DFT results

Formula  Symmetry  Method  DOS near E$_F$ (about ±0.2 eV) [states/eV per atom]
Y$_5$Cu$_4$Al  P4/mmm  DFT-PBEsol  0.595